First-principles data

Calculations on LaAg<sub>4</sub> (space group I4/mmm) with r2SCAN yield a D(E) averaged from about 0.4 eV below to about 0.4 eV above E<sub>F</sub> of 0.420 states/eV per atom and a maximum zone-centre vibrational frequency of the computational cell of 193.5 cm^-1.
Calculations on TlGa<sub>3</sub>Al<sub>2</sub>P<sub>6</sub> (space group P3m1) with GFN1-xTB (tight binding) (remark: without LO-TO splitting) yield a highest-frequency Γ mode without LO–TO splitting of 399 cm^-1.
Calculations on In<sub>4</sub>PbGe<sub>3</sub>Te<sub>4</sub> (space group Cm) with PET-OMAD-S (machine-learned potential) (remark: doubtful: it includes the strain energy of another functional's geometry) yield an E<sub>form</sub> of -0.13 eV atom⁻¹.
With HSE06+BSE, we obtain for BaBeSnO<sub>4</sub> (space group Cm) a binding energy E<sub>b</sub> of the lowest-energy direct exciton of 0.672 eV and a RI at 589 nm (incl. excitons) of 1.936.
With LDA, we obtain for SnZnSe<sub>2</sub> (space group R3m) (on the lattice of SnZnS2) a calculated VBM–CBM gap of 0.00 eV.
Calculations on NbTa<sub>2</sub>W<sub>3</sub> (space group P-3m1) with PBEsol yield a volume per atom of 16.5 A^3/atom.
Calculations on Zn<sub>2</sub>Si (space group Fm-3m) with HSE06 yield a maximum zone-centre vibrational frequency of the computational cell of 305.3 cm^-1.
Calculations on SrCaRh<sub>4</sub>Sn<sub>4</sub> (space group Cmmm) (+1.5% uniaxial strain along [001]) with PBEsol (remark: without LO-TO splitting) yield a highest-frequency Γ mode without LO–TO splitting of 230 cm^-1.
With vdW-DF3-opt1, we obtain for PdNi<sub>4</sub>AlP (space group P4/mmm) a calculated VBM–CBM gap of 0.00 eV.
With r2SCAN, we obtain for cadmium germanium phosphide chalcopyrite (-0.5% uniaxial strain along [001]) (remark: without LO-TO splitting) a highest-frequency Γ mode without LO–TO splitting of 384 cm^-1.
With HSE06, we obtain for PtSi<sub>2</sub> (space group Fm-3m) a D(E) averaged from about 0.4 eV below to about 0.4 eV above E<sub>F</sub> of 0.224 states/eV per atom.
With r2SCAN, we obtain for Ag<sub>5</sub>BrI<sub>4</sub> (space group I4/mmm) a lowest ω<sub>opt</sub>(Γ) (< 0 if imaginary) of 16.80 cm^-1, a direction-averaged optical dielectric constant of 6.201 and an isotropically averaged refractive index n(λ → ∞) of 2.490.
Calculations on CuNbF<sub>6</sub> (space group Fm-3m) with LDA yield a Hill-averaged Poisson ratio of 0.445, a polycrystalline longitudinal sound velocity of 4.702 km/s, a polycrystalline shear wave velocity of 1.479 km/s and a Debye temperature Θ<sub>D</sub> from the average sound velocity of 199.2 K.
With r2SCAN+rVV10, we obtain for Y<sub>3</sub>N<sub>2</sub> (space group C2/m) a volume per atom of 18.3 A^3/atom.
With PBEsol, we obtain for RuC<sub>2</sub> (space group Immm) a volume per atom of 8.9 A^3/atom.
With HSE03, we obtain for TiHfSb (space group I4/mmm) (remark: without LO-TO splitting) a highest-frequency Γ mode without LO–TO splitting of 226 cm^-1.
Calculations on TaRu<sub>2</sub> (space group P-6m2) with HSE06 (remark: without LO-TO splitting) yield a highest-frequency Γ mode without LO–TO splitting of 259 cm^-1.
With HISS, we obtain for Zn<sub>5</sub>AgSi (space group P4/mmm) a D(E) averaged from about 0.2 eV below to about 0.2 eV above E<sub>F</sub> of 0.180 states/eV per atom.
With v2-sregTM, we obtain for Au<sub>2</sub>CdSiS<sub>3</sub>Te (space group Cm) a calculated VBM–CBM gap of 0.44 eV.
Calculations on Al2BPAs2 (space group P3m1) with LDA yield a conduction-band effective mass of 0.19 m₀.
With MACE-MPA-0 (machine-learned potential), we obtain for Sr<sub>3</sub>Sc<sub>2</sub>O<sub>5</sub>Se (space group P4/mmm) (remark: without LO-TO splitting) a highest-frequency Γ mode without LO–TO splitting of 679 cm^-1.
With MACE-MPA-0+D3(BJ) (machine-learned potential), we obtain for CsRbGeBr<sub>4</sub> (space group I4mm) (remark: without LO-TO splitting) a highest-frequency Γ mode without LO–TO splitting of 124 cm^-1.
With LDA, we obtain for LaSbAs<sub>2</sub>O<sub>8</sub> (space group I-4) (remark: doubtful: it includes the strain energy of another functional's geometry) an E<sub>form</sub> of -2.04 eV atom⁻¹.
With PET-MAD-S 1.6+D3(BJ) (machine-learned potential), we obtain for ZnAl2Se4 (space group I-42m) (+2% biaxial strain in the (110) plane, other dimensions held) an E(ε) − E(0) of 6.965 meV atom⁻¹ and an average of the two in-plane principal stresses (tension taken as positive) of 2.234 GPa.
Calculations on kesterite copper zinc germanium sulfide (space group I-4) with PET-MAD-S 1.6 (machine-learned potential) yield a volume per atom of 18.6 A^3/atom.
Calculations on MoW3 (space group P2/m) (on the lattice of TiW3) with rMS-RPBEl yield a D(E) averaged from about 0.2 eV below to about 0.2 eV above E<sub>F</sub> of 0.468 states/eV per atom and an average electron speed at the Fermi level of 7.607 10⁵ m/s.
Calculations on BaSr3Cl8 (space group Pm-3m) with HSE06 yield a calculated VBM–CBM gap of 6.43 eV.
Calculations on Nb2TaIr (space group P42/mmc) with PET-MAD-S 1.6 (machine-learned potential) yield a lowest ω<sub>opt</sub>(Γ) (< 0 if imaginary) of 86.08 cm^-1.
Calculations on GaAl<sub>2</sub>BAs<sub>4</sub> (space group R3m) with GFN1-xTB (tight binding) yield a volume per atom of 20.1 A^3/atom.
Calculations on SrZn<sub>3</sub>Ga (space group I4mm) with MACE-MPA-0 (machine-learned potential) yield an E<sub>form</sub> of -0.30 eV atom⁻¹.
Calculations on KLiTa<sub>2</sub>O<sub>6</sub> (space group Fm-3m) with optPBE-vdW yield a volume per atom of 12.8 A^3/atom.
Calculations on HfPtPdZn (space group I-4m2) with PBEsol yield a volume per atom of 15.6 A^3/atom.